Computed values

Crystal	Functional	Remark	Electronic dielectric constant	Static dielectric constant
non-crystalline TiO2-PbO-Nb2O5 (molar ratio 88.1:8.3:3.6)	r2SCAN+rVV10	a learned potential made the glass	5.57	39.1
non-crystalline HfO2-SiO2-Al2O3 (molar ratio 46:39.1:14.9)	r2SCAN+rVV10	a learned potential made the glass	3.19	10.1
non-crystalline Zr0.92Hf0.08O2	r2SCAN+rVV10	a learned potential made the glass	4.71	24.4
non-crystalline B2O3-P2O5-Al2O3-Li2O (molar ratio 52:22:18:8)	r2SCAN+rVV10	a learned potential made the glass	2.27	4.54
non-crystalline Te50As38In12	r2SCAN+rVV10	a learned potential made the glass	15.3	25.1
non-crystalline HfO2-ZrO2-Y2O3-TiO2 (molar ratio 54.3:30.9:6.4:8.5)	r2SCAN+rVV10	a learned potential made the glass	4.50	22.7
amorphous Sn7Se93	r2SCAN+rVV10	a learned potential made the glass	7.63	10.0
amorphous Si95Ca5 oxide	r2SCAN+rVV10	a learned potential made the glass	2.22	4.30
non-crystalline Te68Sb32	r2SCAN+rVV10	a learned potential made the glass	22.6	65.3
non-crystalline Ta2O5-WO3 (molar ratio 56.2:43.8)	r2SCAN+rVV10	a learned potential made the glass	4.03	18.9
non-crystalline Al2O3-Nb2O5-TeO2 (molar ratio 25.2:7.3:67.5)	r2SCAN+rVV10	a learned potential made the glass	3.84	14.9
amorphous Si50K30P12Na8 oxide	r2SCAN+rVV10	a learned potential made the glass	2.19	6.32
non-crystalline ZrO2-La2O3-SiO2-TiO2 (molar ratio 55.2:14.9:16.1:13.8)	r2SCAN+rVV10	a learned potential made the glass	4.28	21.4
non-crystalline Se50Sb31As19	r2SCAN+rVV10	a learned potential made the glass	11.3	25.5
non-crystalline Si0.69Ca0.31O0.64N0.7	r2SCAN+rVV10	a learned potential made the glass	3.32	9.93
amorphous Y39Hf31Zr30 oxynitride with 29% N	r2SCAN+rVV10	a learned potential made the glass	5.12	23.4